First-principles data

crystal; symmetry; case; method; remark; result
zinc-blende indium monophosphide; -; S_P-Hᵢ pair, charge state 0, C_3v symmetry; HSE06 at r2SCAN's lattice; the structure may be metastable in r2SCAN; "H-In bond distance at the defect in the 64-site cell with one k-point 1.869 angstrom; mean S–In distance over 3 neighbors of the defect S atom in a 64-site cell with one k-point 2.576 angstrom"
columbium carbide (NbC); Fm-3m, cubic; vacancy-mediated migration of Si, substitutional on the Nb site, paired with V_Nb; DFT (r2SCAN); not checked against measurements; impurity–vacancy binding energy (positive if attractive) 0.13 eV
Ca,Mo-codoped polar orthorhombic ZrO₂ (Pca2₁) with 6.25% Ca and 6.25% Mo on the cation sites; -; no applied stress, random alloy modelled by one Zr₂₈Ca₂Mo₂O₆₄ SQS, single-domain, axis convention: 1 the longest axis, 3 parallel to P on the fluorite-referenced branch; r2SCAN+rVV10; not checked against measurements; "elastic stiffness coefficient c11 (Voigt notation) 311 GPa; elastic stiffness coefficient c22 (Voigt notation) 350 GPa; elastic stiffness coefficient c33 (Voigt notation) 346 GPa; elastic stiffness coefficient c23 (Voigt notation) 111 GPa; elastic stiffness coefficient c13 (Voigt notation) 89 GPa; elastic stiffness coefficient c12 (Voigt notation) 114 GPa"
interstitial F in the subsurface of Ni/Si-terminated NiSi(010); -; lattice axes b < a < c, F coverage 5.2 nm⁻² (3 atoms per cell), most weakly bound adatom in its most stable site between 2.15 and 4.3 Å deep, other adatoms remaining on the surface; rev-vdW-DF2; -; "lowest of three vibrational eigenfrequencies with only the F atom free to move 192 cm-1; F local vibrational mode (LVM) frequency, middle of three, host frozen 280 cm-1; highest of the three vibrational frequencies of F (host atoms fixed) 507 cm-1"
otherwise H-covered Si(001)-2×1; -; "reaction GeCl3* + H* → GeCl2* + HCl(g) (elimination from an adsorbed fragment; the group's Cl leaves with the other site's H) at the two atoms of one dimer (Si-GeCl3 and Si-H), 2.36 nm² cell"; HSE06-D3(BJ)//r2SCAN+rVV10; "not checked against measurements; the saddle may be that of another motion"; energy barrier 2.74 eV
the reaction H2O2* → OOH* + H* on Mo(110) precovered with 1.8 CH2CHCHCH2 per nm²; -; 1.12 nm² cell; rev-vdW-DF2; "this method missed its lab check on clean surfaces' barriers; the layer has a lower arrangement that the search missed; only an estimate, as no saddle converged; a reactant or product has no intact minimum"; apparent activation energy relative to the gas-phase reactant -0.52 eV
β-Si3N4(0001) with 6.0 NH2 and 6.0 NH per nm²; -; "C atom (bonded to 3 H and O; one of 4 alike) of intact adsorbed Ti(OMe)4, coverage 0.67 per nm²"; HSE06 ΔSCF on r2SCAN+rVV10 geometries; its lab check passed, but had no case like this; C 1s core ionization energy (relative to the vacuum level of the surface with no adsorbate, calibrated using one experimental peak) 290.66 eV
metathesis reaction HfH₂F₂ + SiH₄ → HfH₃F + SiH₃F in the gas phase; -; -; transition-state theory with Eckart tunneling on CCSD(T)//ωB97X-D3(BJ); "not checked against measurements; its basis overbinds saddles with such heavy atoms, so the barrier is probably too low"; "log10 k_HPL at 100 °C (k in cm³/molecule/s) -28.2; log10 k_HPL at 200 °C (k in cm³/molecule/s) -25.1; log10 k_HPL at 300 °C (k in cm³/molecule/s) -23.0; log10 k_HPL at 400 °C (k in cm³/molecule/s) -21.5"
elementary step CH₃OH* → CH₃O* + H* on EtCp-covered Rh(211) (1.7 EtCp nm⁻²); -; in-plane cell area 1.78 nm²; harmonic transition-state theory on optB88-vdW//rev-vdW-DF2; the same calculation in rev-vdW-DF2 missed its lab check on clean surfaces' barriers; "log10 of the forward rate constant in s⁻¹ at 200 °C 8.1; log10 of the forward rate constant in s⁻¹ at 300 °C 8.9; log10 of the forward rate constant in s⁻¹ at 400 °C 9.5; log10 of the reverse rate constant in s⁻¹ at 300 °C, per site at unit coverages 4.4"
hydroxylated (001) face of monoclinic-phase ZrO₂ with bridge-bonded OH at an areal density of 7.5 nm⁻²; -; band of the O-H stretch of OH bonded to Hf and two Zr (one mode per cell) at the reacting site after the step O-H* + HfCl4 → O-HfCl3* + HCl, in-plane cell area of 1.1 nm²; r2SCAN+rVV10; "not checked against measurements; the product may have lower forms"; integrated IR absorption intensity per cell, polarised along the surface normal 1.4 km/mol
titanium carbosilicide (Ti₃SiC₂); P6₃/mmc, hexagonal; In_Ti, lowest-energy inequivalent site; DFT (r2SCAN); not checked against measurements; heat of solution of indium (references: bulk In and bulk Ti) 4.46 eV
the aqueous cleavage of the Si-Br bond of Si(SiH3)3-Br (a cluster model of silicon after a halogen's etch) by acid hydrolysis with H3O⁺; -; 1 further explicit water, etchant at 1 mol/L, associative path; DLPNO-CCSD(T)/CBS//B3LYP-D4 plus ωB97M-V/SMD solvation; "this method missed its lab check; rough, as its top isn't a saddle; with so few waters the barrier may be far off"; "largest free energy barrier at 25 °C measured from the reactants or any preceding minimum 124.4 kJ/mol; per-bond log10 TST rate (rate in s⁻¹) for 1 M etchant at T = 25 °C -9.0"
reaction TiCpCl3* → TiCpCl2* + Cl* on Al-terminated Al3Ti(110) precovered with 5.0 C2H5 per nm²; -; in-plane cell area 1.4 nm²; rev-vdW-DF2; "this method missed its lab check on clean surfaces' barriers; the program warned about an electronic state; the layer rearranges into a higher form than its reference, and a lower one may exist"; "reaction barrier measured from the adsorbed reactant 0.70 eV; apparent activation energy relative to the gas-phase reactant 0.23 eV"
amorphous indium gallium zinc oxide (In:Ga:Zn = 4:1:1 in atomic ratio) with interstitial hydrogen; -; 174-atom supercell, sample 1; r2SCAN + transition-state theory; "a learned potential made the glass; the activation energy is too high, to judge by measurements"; log10 of the diffusion pre-exponential factor D_0 in cm²/s, charge state +1, 100 to 400 °C -0.9
SnF₄(001) facet; -; "ligand transfer F* + TiCl4 → Cl* + TiFCl3, which hands Cl to a top Sn atom (originally bonded to 6 F; already with 1 Cl in place of as many F), surface area of 1.65 nm² per cell"; RPBE//r2SCAN+rVV10; "r2SCAN+rVV10 missed its lab check on barriers; a lower path may exist; the product has a lower form; the saddle may be that of another motion"; overall barrier including desorption (largest rise from any state to a later one) 0.96 eV
(001)-stacked superlattice of MgO and ZnO, both in the sodium chloride structure; -; repeat unit of 2 then 2 cation planes, zero applied stress, space group P4/nmm, axes a ≤ b of the pseudocubic cell; DFT (LDA); not checked against measurements; "unit-cell edge length a 4.194 angstrom; b-axis length 4.194 angstrom; lattice parameter c 4.186 angstrom; formula-unit volume 18.41 Å^3"